First-principles data

OH-terminated a-InGaZnO4, 6.9 OH/nm², etch step *Zn + *OH + HBr(g) → *Zn-Br + H2O(g) (HBr turning OH into H2O, with its Br going to Zn), 1.16 nm² surface cell | rev-vdW-DF2//r²SCAN+rVV10 (remark: not checked against measurements; one patch of a glass that a learned potential made; the surface is metastable, as it has a lower form) | reaction energy (from the separated reactants to the separated products) -0.91 eV | reaction energy (from the separated reactants to the adsorbed products, before desorption) -0.97 eV | desorption energy of the gaseous product 0.07 eV
CH3O on the (111) surface of iridium precovered with 7.8 chlorine atoms per nm², surface cell area 1.03 nm² | rev-vdW-DF2 (remark: the layer rearranges into a higher form than its reference, and a lower one may exist; the search may have missed a lower arrangement of the layer) | shortest bond from adsorbate O to surface Ir 2.14 Å | C-H bond length within the adsorbate 1.10 Å | C-O bond length within the adsorbate 1.44 Å
the reaction AlH(CH3)2F* + IrF5* → Al(CH3)2F* + IrHF5* on Al/Ir-terminated IrAl(110) | rev-vdW-DF2 (remark: this method puts whole depositions too far uphill; a bond is so stretched that an adsorbate may be little more than its pieces) | reaction energy (each species adsorbed separately) 0.91 eV
indium zinc oxide (amorphous, 1 In per 1 Zn), O atom (bonded to 2 In and 2 Zn; 2.47 Å from the defect) (the lower in coupling of 2 such) at interstitial H (charge -1; as H on metal; nearest metals Zn at 1.7 Å, Zn at 1.8 Å, In at 2.8 Å, Zn at 2.9 Å and Zn at 3.1 Å) | LAK on r²SCAN geometries (remark: such values missed their lab check; a learned potential made the glass; usually not the lowest form at this charge) | quadrupole coupling C_Q of ¹⁷O 1.42 MHz
CoSi (cobalt monosilicide) [P213], Fe-for-Si substitution (Fe_Si) | PBEsol + defect scattering theory (remark: not checked against measurements; only the initial slope, as a whole at.% may add far less; the functionals differ widely) | residual resistivity in the dilute limit 185 μΩ cm per at.%
Si3N4 (silicon nitride) [P63/m], β-Si3N4 type, (0001) biaxial tension with equal in-plane strains, zero stress along the plane normal | RPBE | mean in-plane true stress (at 0.8% biaxial strain) 4.15 GPa | mean in-plane true stress (at 2% biaxial strain) 10.1 GPa | mean in-plane true stress (at 4% biaxial strain) 18.9 GPa | mean in-plane true stress (at 6% biaxial strain) 26.3 GPa | mean in-plane true stress (at 8% biaxial strain) 32.2 GPa | mean in-plane true stress (at 10% biaxial strain) 36.6 GPa
gas-phase ligand exchange Ir(hfac)(CO)2 + AlH3 → IrH(CO)2 + AlH2(hfac), hfac: hexafluoroacetylacetonate | ωB97X-D3(BJ) | reaction entropy at 298 K and 1 bar 40.2 J/(mol K) | zero-point contribution to the reaction enthalpy 6.3 kJ/mol
dissociation of adsorbed CCN into adsorbed CN and adsorbed C on the Si-terminated (112) surface of tetragonal WSi2 | r²SCAN+rVV10//rev-vdW-DF2 (remark: not checked against measurements; the surface itself rearranges) | reaction energy (each species adsorbed separately) 0.98 eV
single Ge atom adsorbed on Si(111) with a monolayer of H (one atop each top-layer Si atom) | transition-state theory on PBEsol (remark: the same calculation in r2SCAN+rVV10 missed its lab check on barriers; it has partly or wholly broken a bond of the surface; the prefactor is assumed, and may be tenfold off) | rate per path of hopping in the easiest direction (25 °C) 0.24 s⁻¹ | rate per path of hopping in the easiest direction (100 °C) 150 s⁻¹ | rate per path of hopping in the easiest direction (250 °C) 250000 s⁻¹ | rate per path of hopping in the easiest direction (400 °C) 1.6e+07 s⁻¹
atomic N adsorbed on hydroxylated anatase TiO2(001), with 4.7 terminal OH per nm², coverage 0.78 per nm², reacted: NH (with H from the surface, on O and Ti) | r²SCAN+rVV10 (remark: not checked against measurements; the real surface's reconstruction is left out; other products may be lower) | reactive adsorption energy from the gas (negative if exothermic) -2.01 eV
the gas-phase ion-pair formation e⁻ + ICN → CI⁻ + N⁺ + e⁻, parent molecule: cyanogen iodide | B2GP-PLYP-D3(BJ)//ωB97X-D3(BJ) (remark: not checked against measurements) | thermochemical threshold energy at 0 K 21.10 eV
gaseous InMe2(CH2Ph), name: (benzyl)dimethylindium | ωB97M-V//ωB97X-D3(BJ) | C 2p share of the orbital emptied by vertical ionization 87 % | In 5p share of the orbital emptied by vertical ionization 6 % | root-mean-square radius of the orbital emptied by vertical ionization 2.4 Å
loss of one H atom from adsorbed CH2CH to the surface, forming C2H2* and H*, on Al-terminated Al3Ta(110) | r²SCAN+rVV10//rev-vdW-DF2 (remark: not checked against measurements) | reaction energy (each species adsorbed separately) 0.63 eV
amorphous In-Ga-Zn oxide (In:Ga:Zn = 3:1:2), O atom (neighbours Zn at 1.92 Å (which has 4 O), Zn at 2.08 Å (4 O), In at 2.17 Å (6 O), In at 2.24 Å (5 O); 1.94 Å from the defect) at an O vacancy (charge +2; the missing O was bonded to 2 In and 1 Zn; nearest metals Zn at 2.0 Å, In at 2.3 Å, In at 2.6 Å, Ga at 3.2 Å and Zn at 3.3 Å) | r2SCAN meta-GGA (remark: such values missed their lab check; a learned potential made the glass) | quadrupole coupling C_Q of ¹⁷O 2.49 MHz | field-gradient asymmetry η 0.23
Si27C18O45H54 model of porous organosilicate glass (SiCOH) with two methyls for every three silicon atoms, one Cl2 molecule, energetically preferred site in one glass model, centered 3.02 Å from the nearest atom of the unperturbed network, closest approach Cl–O at 2.69 Å | rev-vdW-DF2 on r²SCAN+rVV10 geometries (remark: not checked against measurements; the glass is a bond-switching model; for the intact gas, which may also react with the glass) | solution energy (from the free gas, negative if bound) -0.45 eV
gaseous Si(iBu)Cl3, name: trichloro(isobutyl)silane | r²SCAN-D4//ωB97X-D3(BJ) (remark: not checked against measurements) | vertical ionization energy 10.16 eV | adiabatic ionization energy 9.52 eV | anion vertical detachment energy 2.55 eV
amorphous sp²-bonded BN, one Xe atom, at one cell's bottleneck, in a ring of 8 B and 8 N atoms, centred 2.44 Å from the nearest atom of the undisturbed glass, closest contact Xe to B 2.63 Å, at the transition state | r²SCAN+rVV10 (remark: the glass is a bond-switching model) | harmonic wavenumber of the guest with the glass held still (highest mode) 180 cm-1 | harmonic wavenumber of the guest with the glass held still (2nd highest mode) 160 cm-1
ZrO2 (zirconium dioxide) [P42/nmc], K at an interstitial site (K_i) | r²SCAN with HSE06 band edges (remark: a lower state may be missing; the carriers may be the host's own; a further charge may be stable) | highest stable charge 1 e | lowest stable charge 0.00 e
cyclo[CH(O)CH2CHCHCHCH] adsorbed on Ru(10-15) | rev-vdW-DF2 (remark: this method missed its lab check) | formation energy (against H2O(g), CH4(g) and H2(g)) 4.20 eV
the sublimation Cu2(C15H28N3)2(s) → Cu2(C15H28N3)2(g) (C15H28N3 has SMILES CN(C)C(=NC1CCCCC1)[N-]C1CCCCC1), molecular crystal, space group P-1, 2 formula units per primitive cell | r²SCAN-D4//rev-vdW-DF2 (remark: the same calculation in rev-vdW-DF2 missed its lab check on differences between like compounds) | static sublimation energy (no vibrations) 170.5 kJ/mol | sublimation enthalpy at 298 K (estimated as the static energy minus 2RT) 165.6 kJ/mol | D4 dispersion part of the static sublimation energy 127.7 kJ/mol
gaseous AsPhCl2⁻, doublet, anion of: dichloro(phenyl)arsine | ωB97X-D3(BJ) | As-C distance (center to ligand) 1.966 Å | As-Cl distance (center to ligand) 2.473 Å | C-As-Cl angle 91 degrees | Cl-As-Cl angle 178 degrees
Ge(100)-(2×1), with one H on each dimer atom, etch step (*Ge)2(*GeH)GeF + H2O(g) → (*Ge)2GeF(OH) + *GeH2 (H2O breaking the Ge-Ge dimer bond), 1.28 nm² cell | HSE06-D3(BJ)//r²SCAN+rVV10 (remark: its k-points omit Γ, so the gap may be too wide) | calculated gap of the thin slab with its surface states (before the step) 1.75 eV | highest occupied level of the slab (before the step, relative to vacuum) -5.41 eV | lowest unoccupied level of the slab (before the step, relative to vacuum) -3.66 eV | calculated gap of the thin slab with its surface states (at the transition state) 1.78 eV | calculated gap of the thin slab with its surface states (with the products adsorbed) 1.83 eV
gas-phase reaction Ru(C2H5)Cp(CO) + C6H5OH → RuH(OC6H5)(C2H5)Cp(CO), second reactant: a molecular model of a phenolic hydroxyl; surface modeled: an oxidised carbon mask, or a resist | transition-state theory with Eckart tunneling on r²SCAN-D4//ωB97X-D3(BJ) (remark: not checked against measurements) | log10 of the rate constant in cm³ molecule⁻¹ s⁻¹ (100 °C, high-pressure limit) -23.6 | log10 of the rate constant in cm³ molecule⁻¹ s⁻¹ (200 °C, high-pressure limit) -22.0 | log10 of the rate constant in cm³ molecule⁻¹ s⁻¹ (300 °C, high-pressure limit) -21.0 | log10 of the rate constant in cm³ molecule⁻¹ s⁻¹ (400 °C, high-pressure limit) -20.2
gallium zinc oxide (amorphous, 2 Ga per 1 Zn), Ga atom (bonded to 4 O; 3.65 Å from the defect) at interstitial H (charge -1; as H on metal; nearest metals Ga at 1.6 Å, Zn at 1.8 Å, Ga at 2.9 Å, Ga at 3.2 Å and Zn at 3.2 Å) | LAK on r²SCAN geometries (remark: such values missed their lab check; a learned potential made the glass; usually not the lowest form at this charge; includes a lasting rearrangement of the glass; the sign means little, as η is near 1) | quadrupole coupling C_Q of ⁷¹Ga -15.2 MHz